According to PBEsol's harmonic phonons, K₂LiYBi₂ (P4̄m2) has a zero-point correction to E_g excluding lattice expansion of -83 meV and a fixed-cell bandgap shift ΔE_g at T = 300 K of -199 meV.